Calculated properties

crystal, symmetry, case, method, ⟨dNN⟩ [Å], extent of the slab's atomic coordinates along the surface normal [Å], shortest nearest-neighbor distance [Å]
Bi₂S₂Se, "Immm, no. 71", "(010) slab, 8.3 Å film", DFT-HSE06, 2.748, 5.422, 2.654
TiPd2Sn, I4/mmm, "(100) surface, 8.5 Å film", DFT-r2SCAN, 2.706, 6.781, 2.660
LaCo₄B₄, "P4₂/n, no. 86", "(001) slab, 7.5 Å film", DFT-r2SCAN, 1.977, 7.075, 1.762
Co, P6/mmm, "(0001) surface, 6.4 Å film", DFT-PBEsol, 2.310, 4.639, 2.250